Simulation summary

formula & system & method & remark & result \\
\hline
surface-hydroxylated m-HfO$_2$(-111) (2.3 OH_t and 2.3 OH_br per nm²) & O atom (in C8H8O2Ru; bonded to C, and to Hf of the surface) of the adsorbed product of the step Ru(chd)(CO)3 → Ru(chd)(CO)2* + CO (chd = 1,3-cyclohexadiene), 0.76 nm⁻² coverage & r2SCAN ΔSCF on r2SCAN+rVV10 geometries & its lab check passed, but had no case like this; the product may have lower forms & core-level O 1s binding energy (from the vacuum level of the adsorbate-free surface, calibrated to one measured line) 538.01 eV; core-level O 1s binding-energy shift (relative to the substrate's own line) 2.81 eV; initial-state part of the O 1s shift (relative to the substrate's own line) 2.27 eV; final-state (screening) part of the O 1s shift (relative to the substrate's own line) 0.54 eV \\
bare MgO(100) & surface O atom (bonded to 5 Mg, and to Si of the adsorbate; 0.2 Å above the adsorbate-free surface's top heavy atom) beside intact adsorbed SiH3(NiPr2), coverage 0.71 per nm² & r2SCAN ΔSCF on r2SCAN+rVV10 geometries & its lab check passed, but had no case like this & core-level O 1s binding energy (from the vacuum level of the adsorbate-free surface, calibrated to one measured line) 535.25 eV; core-level O 1s binding-energy shift (relative to the substrate's own line) 1.38 eV; initial-state part of the O 1s shift (relative to the substrate's own line) 1.46 eV; final-state (screening) part of the O 1s shift (relative to the substrate's own line) -0.08 eV \\
bare Ru(0001) & O atom (in CO; bonded to C) of the adsorbed product of the step Ru(dmbd)(CO)3 → Ru(dmbd)(CO)2* + CO* (dmbd = 2,3-dimethylbutadiene), coverage 0.99 per nm² & PBEsol ΔSCF on r2SCAN+rVV10 geometries & its lab check passed, but had no case like this; the product may have lower forms & core-level O 1s binding energy (from the Fermi level, calibrated to one measured line) 530.40 eV \\
hydroxylated wurtzite ZnO(10-10), with 3.0 terminal OH, 3.0 bridging OH and 3.0 H2O per nm² & surface O atom (bonded to H and 3 Zn; donating an H bond to O; 1.6 Å below the surface's top heavy atom; one of 4 alike) & HSE06 ΔSCF on r2SCAN+rVV10 geometries & - & core-level O 1s binding energy (from the vacuum level, calibrated to one measured line) 536.64 eV; core-level O 1s binding-energy shift (relative to the substrate's own line) 1.68 eV \\